DFT results

Compound, Space group, Theory, Result
Ba₃K₂RbP₃, Amm2, DFT (r2SCAN), electronic part of the relative permittivity (ε_el) 7.06
Hf₄AgN₃, R-3m, DFT (r2SCAN), incompressibility 198 GPa
MoTa₄C₅, I4/m, DFT (r2SCAN), magnetic moment 0.00 μB per atom
ScBe4P4, P-3m1, DFT (r2SCAN), magnetic moment 0.00 μB per atom
Na₂KBP₂, Pnnm, DD-RSH-CAM, calculated band gap 3.39 eV
CaGeN2, P212121, DFT (LDA), formation energy per atom -0.95 eV atom⁻¹
V₂Ta₂SrO₁₁, Cm, DFT (r2SCAN), crystal density 5.09 g/cm³; ΔE vs. competing phases -4 meV per atom; E_coh 6.61 eV atom⁻¹
Zr₂Hf₂B₂Cl₃, R3m, optB86b-vdW, cell volume per atom 17.8 Å³/atom